Computed values

Sr$_{6}$Ir$_{3}$Zn$_{2}$Cd (Cm) was studied in PBEsol, where its density of states within about 0.4 eV of the Fermi level equals 0.595 states/eV per atom, its shear modulus (Hill average) equals 9.22 GPa, its Young's modulus (Hill average) equals 24.64 GPa, its highest zone-centre vibration of the computed cell equals 213.9 cm⁻¹, its energy of mixing from Sr2IrZn and Sr2IrCd in the R3m structure equals 0.735 meV/atom and its Poisson's ratio (Hill average) equals 0.336. WSb$_{2}$ (I4/mcm) was studied in r2SCAN, where its density of states within about 0.4 eV of the Fermi level equals 0.601 states/eV per atom and its highest zone-centre vibration of the computed cell equals 189.7 cm⁻¹.